First-principles data

With RPBE + defect scattering theory, we obtain for C<sub>Si</sub> in ditantalum silicide (I4/mcm) (remark: not checked against measurements; spin-orbit coupling would change it) a residual resistivity in the dilute limit (averaged over directions) of 14.4 μΩ cm per at.%.
With HSE06, we obtain for a near-interface Ga dangling bond with three As back-bonds at HfO<sub>2</sub>/GaAs(110) (0.9-Å depth in GaAs relative to interface 2, where the lower (110) face of GaAs meets HfO<sub>2</sub>) (remark: one site in one model; this method missed its lab check) an isotropic Ga-69 hyperfine coupling of the atom with the most spin (charge state 0) of 2365.8 MHz.
With rev-vdW-DF2, we obtain for the band of the umbrella of CH3 bonded to N (2 modes per cell) at the reacting site after the step O-H* + SiMe2(NMe2)2 → O-SiMe2(NMe2)* + HNMe2 on hydroxylated monoclinic HfO2(-111), with 2.3 terminal OH and 2.3 bridging OH per nm² (1.3 nm² cell) (remark: such values missed their lab check in r2SCAN+rVV10; the product may have lower forms) a harmonic wavenumber (intensity-weighted mean) of 1406 cm-1.
Calculations on the reaction N-H* + Mo(NMe2)4 → N-Mo(NMe2)3* + HNMe2 (Mo(NMe2)4 = tetrakis(dimethylamido)molybdenum) at a full inhibitor layer of acetic acid (bound by AcOH + NH2* → C2H3O2* + NH3; 4.3 per nm²) on amorphous Si3N4 with 4.3 NH2 and 4.3 NH per nm² (1.16 nm² cell, gas at 10 Pa) with transition-state theory on r²SCAN+rVV10 (remark: not checked against measurements; its edge-sharing tetrahedra may be unusually reactive; its electronic state is in doubt; one patch of a glass that a learned potential made; the slab has a lower form; with estimated vibrations) yield a log10 of the net rate per site in s⁻¹, ignoring competing reactions (150 °C) of -16.6, a log10 of the net rate per site in s⁻¹, ignoring competing reactions (250 °C) of -14.0 and a log10 of the net rate per site in s⁻¹, ignoring competing reactions (350 °C) of -12.2.
Calculations on a Zn atom (bonded to 4 O; 3.62 Å from the defect) at an O vacancy (charge 0; the missing O was bonded to 1 In and 3 Zn; nearest metals Zn at 1.5 Å, Zn at 1.6 Å, In at 2.0 Å, Zn at 3.1 Å and Ga at 3.6 Å) in amorphous InGaZnO_x (In/Ga/Zn molar ratio 2/1/2) with LAK on r²SCAN geometries (remark: such values missed their lab check; a learned potential made the glass) yield a quadrupole coupling C_Q of ⁶⁷Zn of 20.7 MHz.
Calculations on the gas-phase reaction HfCl3(NHtBu) → HfCl3 + NHtBu with a collision-limit estimate on ωB97M-V//PBE0-D3(BJ) (remark: not checked against measurements) yield a log10 of an upper bound on the high-pressure rate constant in s⁻¹ (200 °C) of -28.1, a log10 of an upper bound on the high-pressure rate constant in s⁻¹ (300 °C) of -19.7 and a log10 of an upper bound on the high-pressure rate constant in s⁻¹ (400 °C) of -13.9.
Calculations on F adatom on clean W(110) (areal density of adsorbates: 0.88 nm⁻²) with rev-vdW-DF2 yield a shortest bond from adsorbate F to surface W of 2.14 Å.
With r²SCAN, we obtain for Ni at the Mo(110)/TiN(111) coincidence interface with Ti-terminated TiN (substitution at the most compressed Mo site, coverage one solute per 0.98 nm², 14 and 13 surface cells matched, relative rotation 0.8°, TiN strained 0.2% and -2.7%) (remark: not checked against measurements; an idealized interface, with no sites tried inside the TiN) a segregation energy from a substitutional site in bulk Mo (negative if bound) of 0.07 eV.
Calculations on Ni/Si-terminated NiSi(111) with adsorbed CH<sub>3</sub>CCHCCH with rev-vdW-DF2 (remark: this method missed its lab check) yield a formation energy (against CH4(g) and H2(g)) of 4.40 eV.
Calculations on the gas-phase ion-pair formation e⁻ + GeBrI2 → GeBrI⁺ + I⁻ + e⁻ with r²SCAN-D4//ωB97X-D3(BJ) (remark: not checked against measurements) yield a thermochemical threshold energy at 0 K of 7.28 eV.
Calculations on gaseous PdOCl⁻ (triplet, anion of: chlorooxopalladium) with B2GP-PLYP-D3(BJ)//ωB97X-D3(BJ) (remark: the singlet is spin-contaminated, so the true gap is probably about twice this) yield an electronic energy of the singlet relative to the triplet of 0.88 eV.
Calculations on hydrogen transfer from adsorbed Ta(NH<sub>2</sub>)I<sub>2</sub> to the N-terminated ε-TaN(10-11) surface to form adsorbed Ta(NH)I<sub>2</sub> with rev-vdW-DF2 (remark: this method puts whole depositions too far uphill) yield a reaction energy (each species adsorbed separately) of -1.44 eV.
With PBE0-D3(BJ)//ωB97X-D3(BJ), we obtain for gaseous In(allyl)Me2 (name: (allyl)dimethylindium) (remark: not checked against measurements) a vertical ionization energy of 7.85 eV, an adiabatic ionization energy of 6.93 eV, an adiabatic electron affinity (the anion is rearranged) of 0.51 eV and an anion vertical detachment energy (the anion is rearranged) of 1.17 eV.
Calculations on gaseous SiCl (name: chlorosilylidyne radical) with PBE0-D3(BJ)//ωB97X-D3(BJ) yield an adiabatic ionization energy of 7.45 eV.
With HSE06 ΔSCF on r²SCAN+rVV10 geometries, we obtain for a C atom (in a molecule with no bond to the surface; bonded to 3 H and C; 3.2 Å above the adsorbate-free surface's top heavy atom; one of 2 alike) of intact adsorbed GaEt3 on am-SiO<sub>2</sub> with a surface OH concentration of 4.1 per nm² (adsorbed at an areal density of 0.69/nm²) (remark: not checked against measurements; one small patch, and a learned potential made the glass; the surface is metastable, as it has a lower form) a core-level C 1s binding-energy shift (relative to C bonded to 3 H and C in gaseous GaEt3) of -1.04 eV.
Calculations on the reaction HfCp2Cl2 → Hf(C5H5)2Cl* + Cl* (HfCp2Cl2 = dichlorobis(cyclopentadienyl)hafnium) on clean C54-TiSi<sub>2</sub>(001) (lateral cell area: 1.57 nm²) with optB88-vdW//r²SCAN+rVV10 (remark: not checked against measurements; the slab has a lower form) yield a reaction energy (from the separated reactants to the adsorbed products) of -1.94 eV.
With ωB97M-V//ωB97X-D3(BJ), we obtain for gaseous GaMe2(OAc) (name: (acetato)dimethylgallium) (remark: not checked against measurements) a vertical ionization energy of 9.94 eV and an adiabatic ionization energy of 8.98 eV.
With r²SCAN, we obtain for a Zn atom (neighbours O at 1.86, 1.95, 1.99 and 2.15 Å; nearest metal In at 2.77 Å; 4.16 Å from the defect) at an O vacancy holding one H (charge 0; as H on metal; the missing O was bonded to 2 In and 1 Ga; nearest metals Ga at 1.7 Å, In at 1.9 Å, Ga at 3.3 Å, In at 3.4 Å and Zn at 3.7 Å) in low-density amorphous InGaZnO<sub>4</sub> (4.75 g/cm³) (remark: not checked against measurements; a learned potential made the glass; the isotropic part lacks core polarization; this form is never the stable one in HSE06) an isotropic ⁶⁷Zn hyperfine coupling of 5.4 MHz, a principal ⁶⁷Zn hyperfine value (smallest in size) of 4.9 MHz, a principal ⁶⁷Zn hyperfine value (middle in size) of 5.4 MHz and a principal ⁶⁷Zn hyperfine value (largest in size) of 5.9 MHz.
Calculations on the step in which adsorbed CH<sub>3</sub>C(O)CHCHCHCH and adsorbed O react to give adsorbed CH<sub>2</sub>C(O)CHCHCHCH and adsorbed OH on Rh(111) with harmonic transition-state theory on r²SCAN+rVV10//rev-vdW-DF2 (remark: the same calculation in rev-vdW-DF2 missed its lab check on barriers; the barrier may be too low, as DFT didn't follow the whole path; the slab's lower magnetic state isn't used) yield a log10 of the forward rate constant in s⁻¹ (200 °C, per site at unit coverages) of 2.0, a log10 of the forward rate constant in s⁻¹ (300 °C, per site at unit coverages) of 3.9, a log10 of the forward rate constant in s⁻¹ (400 °C, per site at unit coverages) of 5.2 and a log10 of the backward rate constant in s⁻¹ (300 °C, per site at unit coverages) of 3.2.
With ωB97M-V//r²SCAN+rVV10, we obtain for the reaction Al(acac)* + 2 F* → Al vacancy + AlF2(acac)(g) at a top Al atom (originally bonded to 5 F) on α-AlF3(01-12) at its fivefold site (1.92 nm² cell) (remark: not checked against measurements) a desorption energy of the etch product of 5.57 eV.
Calculations on a Ga atom (with a share of the trapped electrons; neighbours O at 1.87, 1.90 and 1.91 Å; nearest metal Ga at 2.49 Å; 4.19 Å from the defect) at interstitial H (charge -1; as a hydroxyl; nearest metals Zn at 2.3 Å, Ga at 2.4 Å, Ga at 2.4 Å, In at 2.8 Å and In at 3.2 Å) in amorphous InGaZnO_x (In/Ga/Zn molar ratio 1/3/2) with LAK on r²SCAN geometries (remark: such values missed their lab check; a learned potential made the glass; metals trap two of the electrons, and in HSE06 such forms are almost never as stable as charge +1; includes a lasting rearrangement of the glass) yield a quadrupole coupling C_Q of ⁷¹Ga of -21.9 MHz and a field-gradient asymmetry η of 0.50.
With HSE06, we obtain for O vacancy with 2 added F atoms near the amorphous HfO<sub>2</sub>/amorphous In<sub>2</sub>O<sub>3</sub> interface (1.3 Å into the a-In<sub>2</sub>O<sub>3</sub> from interface 1) (remark: one site in one model) a net spin moment (charge state 0) of 0.00 μB.
Calculations on the reaction Ir(Me-amd)* → Ir(CH3NC(CH3)NCH2)* + H* on Al/Ir-terminated IrAl(110) (Me-amd: N,N'-dimethylacetamidinate) with r²SCAN+rVV10//rev-vdW-DF2 (remark: this method puts whole depositions too far uphill) yield a reaction energy (each species adsorbed separately) of -0.48 eV.
Calculations on RuO4 adsorbed on a full inhibitor layer of butylphosphonic acid (bound by BuPO3H2 → PC4H10O3* + ½ H2; 5.7 per nm²) on bare Ru(0001) slab (1.57 nm² supercell, gas pressure 10 Pa) with transition-state theory on rev-vdW-DF2//r²SCAN+rVV10 (remark: not checked against measurements; each molecule is taken to wait as the bound ion; the adsorbed precursor is ionized, so this holds only at about one per cell; the reference layer relaxed to a lower form; with estimated vibrations) yield a log10 of the equilibrium fractional coverage by the intact molecule, ignoring reactions (250 °C) of -2.6.
Calculations on the gas-phase reaction Ag(dmp) → Ag + dmp (dmp: 3-dimethylaminopropyl) with ωB97M-V//PBE0-D3(BJ) (remark: not checked against measurements) yield a bond dissociation enthalpy at 298 K of 179.5 kJ/mol, a Gibbs energy of reaction at 298 K and 1 bar of 137 kJ/mol, a Gibbs energy of reaction at 500 K and 1 bar of 108 kJ/mol and a Gibbs energy of reaction at 700 K and 1 bar of 77 kJ/mol.
With ωB97M-V//ωB97X-D3(BJ), we obtain for the neutral loss of TeO(OH) from rearranged gaseous TeO<sub>2</sub>(OH)⁺ yielding O⁺ (remark: not checked against measurements) a dissociation energy at 0 K of 7.00 eV.
Calculations on the gas-phase ion-pair formation e⁻ + InEtCl → InEt⁺ + Cl⁻ + e⁻ with B2GP-PLYP-D3(BJ)//ωB97X-D3(BJ) (remark: not checked against measurements) yield a thermochemical threshold energy at 0 K of 6.21 eV.
Calculations on the reaction RuO<sub>2</sub>* → RuO* + O* on Ru/Si-terminated CsCl-type RuSi(110) with rev-vdW-DF2 (remark: this method missed its lab check; the surface itself rearranges; the barrier may be too low, as DFT didn't follow the whole path; the barrier may be far too high, as the path may not begin at the reactant's lowest pose) yield an activation barrier from the adsorbed reactant of 1.41 eV.
Calculations on a V_O–H complex near the Si(001)/Si<sub>4</sub>O<sub>5</sub>N<sub>2</sub> interface (0.3 Å into the a-Si<sub>4</sub>O<sub>5</sub>N<sub>2</sub> from interface 1) with HISS (remark: one site in one model; its depth differs with its charge; not checked against measurements) yield a binding energy (positive if bound) relative to a free H atom (Fermi level at the CBM of Si) of 2.07 eV.
Calculations on the (Al<sub>Si</sub> + Zn<sub>Si</sub>) complex in elemental silicon (charge 0, spin 1/2, about Cs symmetry, nucleus: Si with 3 Si at 2.34 to 2.37 Å and 1 Al at 2.41 Å, 4.52 Å from the atom with the most spin, mean of 2 alike) with r²SCAN on HSE06 geometries (remark: the cell is far too small for this state; the isotropic part lacks core polarization) yield an isotropic ²⁹Si hyperfine coupling a of -5.87 MHz and an axial ²⁹Si hyperfine coupling b (A∥ = a + 2b) of -3.33 MHz.
With HISS + transition-state theory with a kT/h prefactor, we obtain for a regular O atom near the interface of amorphous Al2O3 on amorphous InGaZnO4 (0.6 Å into the amorphous Al2O3 from interface 1, total charge +1, reaction: O-H → H on another O, sought towards the channel's middle) (remark: one path at one site in one model; not checked against measurements) a log10 of the zero-point-corrected forward rate per second (at 125 °C) of 7.1, a log10 of the zero-point-corrected forward rate per second (at 400 °C) of 9.7, a log10 of the zero-point-corrected reverse rate per second (at 125 °C) of -6.6 and a log10 of the zero-point-corrected reverse rate per second (at 400 °C) of 1.6.
With CCSD(T)//ωB97X-D3(BJ), we obtain for the gas-phase dissociation As(tBu) → As + tBu (remark: not checked against measurements) a bond dissociation energy at 0 K of 2.01 eV.